1. hexagonal C3GeSi2 (P6_3mc, No. 186): GLLB-SC hole mass (harmonic mean over directions) 0.654 m_e
2. SnGe2O6 (C222): rigid-ion Morse (force field) volume 19.2 Å³/atom
3. GeSe, two-dimensional crystal: rSCAN (remark: doubtful: it relaxed to a cell whose proportions differ from the given one's by over 8%) ionization energy 5.15 eV
4. monoclinic Mo2N4NbTi (Cm, No. 8): MACE-MPA-0 (machine-learned potential) energy of formation -0.80 eV/atom
5. RuCo3 (C2/m), on the lattice of FeCo3: PBE net moment 0.80 μB/atom
6. Mn2ZnS3 (C2/m), C2/m order: PET-OMat-S (machine-learned potential) (remark: not the ground state) bulk modulus 64 GPa
7. trigonal Al3B5Sb8 (P3m1, No. 156): optB88-vdW density of states within about 0.4 eV of the Fermi level 0.379 states/eV per atom
8. trigonal AlGa2Sb3 (P3m1, No. 156): PBE volume 30.1 Å³/atom
9. Ge2SSe, sheet, -1.2% biaxial strain in its plane: PET-OMat-S (machine-learned potential) energy relative to the unstrained cell 1.803 meV/atom, mean in-plane stress, positive in tension -0.601 N/m
10. hexagonal MoSSe (P-6m2, No. 187), [1-100], [11-20] shear strain component = +1.8%: HSE06@PBE computed smallest direct gap 1.480 eV
11. cubic LiPtSi (F-43m, No. 216), +1% (001) biaxial strain: PBEsol lowest optical phonon at the zone centre (negative if imaginary) 259.4 cm⁻¹
12. rhombohedral Bi2FeO6Ru (R3, No. 146), +0.8% (0001) biaxial strain: PBE volume 12.9 Å³/atom
13. half-Heusler FeTeTi: PBE hole mass (harmonic mean over directions) 1.182 m_e, shear modulus (Hill average) 74.01 GPa, Young's modulus (Hill average) 189.7 GPa, elastic constant C11 271.3 GPa, elastic constant C12 81.76 GPa
14. AsGa, +0.75% (110) biaxial strain: PBE density 5.003 g/cm³, mean distance to the nearest neighbour 2.494 Å, shortest distance from As to its first shell of neighbours 2.494 Å, longest distance from As to its first shell of neighbours 2.503 Å, strain normal to the (110) plane -0.360 %; vs experiment: unstrained AsGa (F-43m): density 5.3161 g/cm³ (298 K, given as specific gravity)
15. orthorhombic HfN4Nb3 (Pmm2, No. 25): PBEsol volume 10.6 Å³/atom
16. tetragonal CdPbS2 (P4/mmm, No. 123): r2SCAN+rVV10 volume 23.2 Å³/atom